Simulation summary

With r²SCAN, we obtain for the (0001) PbSb2O6-type CaSb₂O₆ surface (P3̄1m) an IP of 5.69 eV.

With r2SCAN+rVV10, we obtain for the (001) LiHg₂GaS₄ surface (I4̄2m) an IP of 6.11 eV.

Calculations on the (0001) Bi₂GeTe₄ surface (R3̄m) with r2SCAN+rVV10 yield an IP of 5.40 eV.

With r²SCAN, we obtain for the (10-2) surface of GdMoO4F (P21/c) an IP of 7.89 eV.

With r²SCAN, we obtain for the (100) surface of ZnSc2S4 (Fd-3m) an IP of 6.17 eV.

Calculations on the (111̄) Na₂B₂Se₇ surface (C2/c) with r²SCAN yield an IP of 5.11 eV.

Calculations on the (0001) Bi₂Sn₃Se₆ surface (R3̄m) with r2SCAN+rVV10 yield an IP of 5.39 eV.

With r2SCAN+U, we obtain for the (100) surface of Ba5Co4MnO14 (P21) an IP of 4.05 eV.

With r²SCAN, we obtain for the (001) LiIn(CN₂)₂ surface (Pbcn) an IP of 6.33 eV.

With r2SCAN+rVV10, we obtain for the (001) InSbS₄ surface (P2/m) an IP of 6.61 eV.

Calculations on the (001) AgIn₂AsS₂ surface (I4̄m2) with r2SCAN+rVV10 yield an IP of 5.52 eV.

With r2SCAN+rVV10, we obtain for the (0001) BiSb₃Te₆ surface (R3̄m) an IP of 5.27 eV.

Calculations on the (110) K₂ZnSnSe₄ surface (I4̄2m) with r²SCAN yield an IP of 3.62 eV.

Calculations on the (011) MnTaNbO₆ surface (P2₁2₁2) with r²SCAN yield an IP of 5.27 eV.

Calculations on the (0001) facet of ungemachite (K₃Na₈Fe(NO₃)₂(SO₄)₆·6H₂O) with r2SCAN+U+rVV10 yield an IP of 5.44 eV.

With r²SCAN, we obtain for the (102) AgZn₂GaS₄ surface (I4̄2m) an IP of 6.05 eV.